wurtzite InN, Pt in an interstitial position (Ptᵢ) by HSE06 → Pt–N nearest-neighbour bond length for charge +2 1.84 angstrom, Pt–N nearest-neighbour bond length for charge +1 1.93 angstrom